[PBEsol] TbNi4Au (F-43m), neutral Au-on-Ni antisite, 24-atom cell, from the pure elements: defect formation enthalpy ΔH_f = 0.06 eV
[r²SCAN+rVV10+SOC] PtGaSi (P4/nmm, #129), neutral Si vacancy defect, 24-atom cell, chemical potentials of the pure elements: defect formation enthalpy ΔH_f = 1.17 eV
[WC] Cs₂SnZn₂Te₄ (P1̄, #2), neutral Cs vacancy defect, 27-atom cell, chemical potentials of the pure elements (remark: doubtful: it includes the strain energy of another functional's geometry): defect formation enthalpy ΔH_f = 2.77 eV
[MACE-MPA-0 (machine-learned potential)] ordered Hf₀.₅Ti₀.₅GeO₄ (Imm2, #44), neutral O vacancy defect (site 2 of 4), 24-atom cell, chemical potentials of the pure elements: defect formation enthalpy ΔH_f = 3.87 eV
[HSE06] Rb₂CaCl₂I₂ (I4/mmm, #139), neutral Cl vacancy defect, 35-atom cell, chemical potentials of the pure elements (remark: doubtful: it includes the strain energy of another functional's geometry): defect formation enthalpy ΔH_f = 4.52 eV
[PBEsol] IrPdSi (F-43m), neutral Pd vacancy, 48-atom cell, from the pure elements: defect formation enthalpy ΔH_f = 2.22 eV
[r2SCAN] Ca₅CoO₆ (C2/m, #12), neutral Ca interstitial, 36-atom cell, chemical potentials of the pure elements: defect formation enthalpy ΔH_f = 1.11 eV
[HSE06] Pd₅CdP (P4/mmm, #123), neutral N at an interstitial site, 28-atom cell, chemical potentials of the pure elements (remark: doubtful: it includes the strain energy of another functional's geometry): defect formation enthalpy ΔH_f = 2.77 eV
[MACE-MPA-0 (machine-learned potential)] ordered In₀.₈₇₅Ga₀.₁₂₅Te (C2, #5), neutral In vacancy defect (site 4 of 5), 32-atom cell, chemical potentials of the pure elements: defect formation enthalpy ΔH_f = 0.29 eV
[PET-OMat-S (machine-learned potential)] La₃PSe₂ (C2/m, #12), neutral Se vacancy defect (site 2 of 3), 36-atom cell, chemical potentials of the pure elements: defect formation enthalpy ΔH_f = 4.49 eV
[LDA] ordered In₀.₄Al₀.₆As (Cm, #8), neutral In on the Al site (site 3 of 3), 30-atom cell, chemical potentials of the pure elements (remark: doubtful: it includes the strain energy of another functional's geometry): defect formation enthalpy ΔH_f = 0.50 eV
[HSE06] SrFe₂P₄ (I4/mmm, #139), neutral P on the Fe site, 28-atom cell, chemical potentials of the pure elements (remark: doubtful: it includes the strain energy of another functional's geometry): defect formation enthalpy ΔH_f = 1.64 eV
[SevenNet-l3i5 (machine-learned potential)] La₂Pd₄InGe₃ (P4̄m2, #115), neutral O at an interstitial site, 30-atom cell, chemical potentials of the pure elements: defect formation enthalpy ΔH_f = -2.05 eV
[LDA] Ba₂SrMgO (P4/mmm, #123), neutral O vacancy defect, 30-atom cell, chemical potentials of the pure elements (remark: doubtful: it includes the strain energy of another functional's geometry): defect formation enthalpy ΔH_f = 6.12 eV
[BEEF-vdW] ordered GaTe₀.₁₂₅Se₀.₆₂₅S₀.₂₅ (P3m1, #156), neutral S on the Ga site (site 7 of 8), 48-atom cell, chemical potentials of the pure elements (remark: doubtful: it includes the strain energy of another functional's geometry): defect formation enthalpy ΔH_f = 2.48 eV
[r2SCAN] RuCoAl (F4̄3m, #216), neutral Ru on the Al site, 24-atom cell, chemical potentials of the pure elements: defect formation enthalpy ΔH_f = 1.66 eV
[PBEsol] ordered Rb₀.₅K₀.₅TlCl₂ (P2/m, #10), neutral Cl interstitial, 32-atom cell, chemical potentials of the pure elements: defect formation enthalpy ΔH_f = 0.79 eV
[r2SCAN] ScAsSe (I4/mmm, #139), neutral As vacancy defect, 30-atom cell, chemical potentials of the pure elements (remark: doubtful): defect formation enthalpy ΔH_f = 0.55 eV
[SevenNet-l3i5 (machine-learned potential)] YSc₃In₃N₇ (Cm, #8), neutral Y on the Sc site (site 2 of 3), 42-atom cell, chemical potentials of the pure elements: defect formation enthalpy ΔH_f = 0.39 eV
[HSE06] SrNiSi2 (R3m), neutral Sr vacancy, 32-atom cell, from the pure elements (remark: doubtful: it includes the strain energy of another functional's geometry): defect formation enthalpy ΔH_f = 2.32 eV
[r²SCAN+D3(BJ)-ATM] ordered Cd₀.₅Zn₀.₅Se₀.₅Te₀.₅ (P1, #1), neutral Te vacancy defect (site 1 of 4), 32-atom cell, chemical potentials of the pure elements (remark: doubtful: it includes the strain energy of another functional's geometry): defect formation enthalpy ΔH_f = 3.16 eV
[BEEF-vdW] Ag₂In (Pnma, #62), neutral C at an interstitial site, 24-atom simulation cell, Ag-rich chemical potentials (remark: doubtful: it includes the strain energy of another functional's geometry): defect formation enthalpy ΔH_f = 3.90 eV
[optPBE-vdW] Mg₃IrZn₈ (P3m1, #156), neutral Zn on the Mg site (next to 3 Ir, 1 Mg and 12 Zn), 36-atom cell, chemical potentials of the pure elements (remark: doubtful: it includes the strain energy of another functional's geometry): defect formation enthalpy ΔH_f = 0.83 eV
[r2SCAN] InB5N4As2 (Cm), neutral B vacancy (site 3 of 5), 36-atom cell, from the pure elements: defect formation enthalpy ΔH_f = -0.58 eV
[r2SCAN] MgTl₂SnTe₄ (I4̄2m, #121), neutral Sn vacancy defect, 32-atom cell, chemical potentials of the pure elements: defect formation enthalpy ΔH_f = 2.55 eV
[r2SCAN] Ta₄VN₅ (P6̄m2, #187), neutral vanadium vacancy defect, 40-atom cell, chemical potentials of the pure elements: defect formation enthalpy ΔH_f = 3.97 eV
[HSE06] ordered Sn₀.₂Si₀.₈ (Cm, #8), neutral Sn on the Si site (site 4 of 5), 30-atom simulation cell, Sn-rich chemical potentials (remark: doubtful: it includes the strain energy of another functional's geometry): defect formation enthalpy ΔH_f = 0.47 eV
[HSE06] Mg2Ni3In (P63/mmc), neutral Ni vacancy, 36-atom cell, from the pure elements (remark: doubtful: it includes the strain energy of another functional's geometry): defect formation enthalpy ΔH_f = 0.94 eV
[HSE06] Pt3Ag3Te8 (R-3m), neutral Te-on-Ag antisite (6-fold site), 28-atom cell, from the pure elements (remark: doubtful: it includes the strain energy of another functional's geometry): defect formation enthalpy ΔH_f = 0.49 eV
[optB86b-vdW] Nb₄AlC₂As (P6̄m2, #187), neutral Al on the As site, 32-atom cell, chemical potentials of the pure elements (remark: doubtful: it includes the strain energy of another functional's geometry): defect formation enthalpy ΔH_f = 1.05 eV
[BLYP] Ba₃Ti₂InO₉ (P3̄m1, #164), neutral B at an interstitial site, 30-atom cell, chemical potentials of the pure elements (remark: doubtful: it includes the strain energy of another functional's geometry): defect formation enthalpy ΔH_f = -1.77 eV
[SG4] TaMoC₂ (P6̄, #174), neutral Mo vacancy defect (3-fold site), 36-atom cell, chemical potentials of the pure elements: defect formation enthalpy ΔH_f = 4.47 eV